Formula & Space group & System & Theory & Remark & Result \\
\hline
SrAl5Ga & P4mm & - & r2SCAN-L & doubtful: it includes the strain energy of another functional's geometry & energy of formation -0.16 eV/atom \\
NbTi2Mo2S10 & Cm & - & r2SCAN+D3(BJ)-ATM & doubtful: it includes the strain energy of another functional's geometry & energy of formation -1.20 eV/atom \\
ordered BaSb1.5As0.5P & P1 & - & hybrid DFT (HSE06) & - & volume 30.9 Å³/atom \\
Li2TlAsI6 & - & film with its surfaces parallel to the (11-20) planes, about 11 Å thick, orientation given in the ordered crystal's axes, with bromine in place of the outermost iodine & DFT (r2SCAN) & doubtful: a label or description may not fit the structure that was computed & ionization energy 6.33 eV \\